Calculated properties

HSE06 predicts that iridium at the zinc position in dizinc stannate (Zn2SnO4) (No. 91) (site 4a, first shell 6 × O at 2.13 Å on average, μ_i = μ_i(elemental)) (remark: a hybrid suits this metal reservoir poorly; not checked against measurements) has a midgap formation energy of 1.44 eV, a ground-state defect charge for E_F − E_V = E_g/2 of 1 e, a formation energy in the +3 charge state with the Fermi level at the valence band maximum of -2.00 eV, a formation energy in the +2 charge state with the Fermi level at the valence band maximum of -1.67 eV and a formation energy in the +1 charge state with the Fermi level at the valence band maximum of -0.22 eV.
rev-vdW-DF2 with HSE06 band edges gives interstitial As in Ga3AlP4 (P-43m) (an ordered alloy, with the pure elements as reservoirs) (remark: a lower state may be missing; the guest may have taken a host atom's site; not checked against measurements) a midgap formation energy of 3.81 eV and a ground-state defect charge for E_F − E_V = E_g/2 of 1 e.
HSE06 gives ruthenium at the gallium position in AlGa7As8 (No. 216) (atomically ordered alloy, substitution at the 4a Wyckoff site, 4 neighbouring As atoms, average site–As distance 2.46 Å, atoms exchanged with the pure elements) (remark: a hybrid suits this metal reservoir poorly; not checked against measurements) a midgap formation energy of 2.11 eV, a ground-state defect charge for E_F − E_V = E_g/2 of 0.00 e, a formation energy in the +1 charge state with the Fermi level at the valence band maximum of 1.43 eV, a formation energy in the 0 charge state with the Fermi level at the valence band maximum of 2.11 eV and a formation energy in the -1 charge state with the Fermi level at the valence band maximum of 3.47 eV.
r²SCAN with HSE06 band edges predicts that Ag on Zr's site in Pb2ZrTiO6 (R3m) (with the pure elements as reservoirs) (remark: not checked against measurements) has a midgap formation energy of 9.41 eV and a ground-state defect charge for E_F − E_V = E_g/2 of -3 e.
HSE06 predicts that interstitial Ag in zinc-blende ZnSe (F-43m) (with the pure elements as reservoirs) (remark: a lower state may be missing; not checked against measurements) has a midgap formation energy of 1.57 eV, a ground-state defect charge for E_F − E_V = E_g/2 of 1 e and a formation energy in the +1 charge state with the Fermi level at the valence band maximum of 0.35 eV.
r²SCAN with HSE06 band edges predicts that tungsten at the zinc position in Zn4SeS3 (No. 215) (chemically ordered alloy, elemental reservoirs (Δμ_i = 0 for all species)) (remark: not checked against measurements) has a midgap formation energy of 4.06 eV and a ground-state defect charge for E_F − E_V = E_g/2 of 2 e.
r²SCAN+rVV10 with HSE06 band edges gives interstitial B in GaAlSb2 (P-4m2) (an ordered alloy, with the pure elements as reservoirs) (remark: a lower state may be missing; the guest may have taken a host atom's site; not checked against measurements) a midgap formation energy of 3.53 eV and a ground-state defect charge for E_F − E_V = E_g/2 of 1 e.
r²SCAN with HSE06 band edges gives selenium at the oxygen position in hafnium zirconate (HfZrO4) (No. 4) (ordered alloy, lattice site 2a, coordination shell Zr ×2, Hf ×1, O ×1 at avg. 2.21 Å, μ_i = μ_i(pure element)) (remark: not checked against measurements) a midgap formation energy of 6.74 eV and a ground-state defect charge for E_F − E_V = E_g/2 of 0.00 e.
HSE06 predicts that Pt on In's site in InAl3P4 (P-43m) (an ordered alloy, with the pure elements as reservoirs) (remark: a hybrid suits this metal reservoir poorly; not checked against measurements) has a midgap formation energy of 1.62 eV, a ground-state defect charge for E_F − E_V = E_g/2 of 0.00 e, a formation energy in the +2 charge state with the Fermi level at the valence band maximum of 1.06 eV, a formation energy in the +1 charge state with the Fermi level at the valence band maximum of 1.07 eV, a formation energy in the 0 charge state with the Fermi level at the valence band maximum of 1.62 eV and a formation energy in the -1 charge state with the Fermi level at the valence band maximum of 2.97 eV.
r²SCAN with HSE06 band edges gives iridium at the zinc position in Zn7MgSe8 (No. 216) (ordered alloy, 4b site with 4 Se nearest neighbors at an average distance of 2.47 Å, under the growth conditions most favorable for the defect, Δμ_Ir = 0 eV and Δμ_Zn = -1.08 eV relative to the elemental phases) (remark: not checked against measurements) a midgap formation energy of 2.47 eV.
HSE06 gives boron at the magnesium position in CdMg3Te4 (No. 215) (chemically ordered alloy, elemental reservoirs (Δμ_i = 0 for all species)) (remark: not checked against measurements) a midgap formation energy of 4.04 eV, a ground-state defect charge for E_F − E_V = E_g/2 of 1 e, a formation energy in the +1 charge state with the Fermi level at the valence band maximum of 2.66 eV and a formation energy in the -1 charge state with the Fermi level at the valence band maximum of 7.40 eV.
rev-vdW-DF2 with HSE06 band edges gives an interstitial silver atom in hafnon (hafnium(IV) silicate) (chemical potentials referenced to the elemental phases) (remark: a lower state may be missing; not checked against measurements) a midgap formation energy of 5.53 eV and a ground-state defect charge for E_F − E_V = E_g/2 of 1 e.
r²SCAN+rVV10 with HSE06 band edges gives an interstitial silicon atom in rhombohedral dibismuth triselenide (chemical potentials referenced to the elemental phases) (remark: a lower state may be missing; not checked against measurements) a midgap formation energy of 0.13 eV and a ground-state defect charge for E_F − E_V = E_g/2 of 4 e.
HSE06 predicts that Se on O's site in Dy2O3 (Ia-3) (with the pure elements as reservoirs) (remark: the guest's 4f shell is frozen; not checked against measurements) has a midgap formation energy of 5.04 eV, a ground-state defect charge for E_F − E_V = E_g/2 of 0.00 e, a formation energy in the +4 charge state with the Fermi level at the valence band maximum of -1.23 eV, a formation energy in the +2 charge state with the Fermi level at the valence band maximum of 1.26 eV, a formation energy in the 0 charge state with the Fermi level at the valence band maximum of 5.04 eV and a formation energy in the -1 charge state with the Fermi level at the valence band maximum of 10.18 eV.
r²SCAN with HSE06 band edges gives rhodium at the barium position in tetragonal barium metatitanate (chemical potentials referenced to the elemental phases) (remark: the perfect host is probably unstable at 0 K; not checked against measurements) a midgap formation energy of 7.19 eV and a ground-state defect charge for E_F − E_V = E_g/2 of 1 e.
r²SCAN with HSE06 band edges gives lead at the aluminum position in magnesium aluminium oxide spinel (No. 227) (chemical potentials referenced to the elemental phases) (remark: not checked against measurements) a midgap formation energy of 8.31 eV and a ground-state defect charge for E_F − E_V = E_g/2 of 1 e.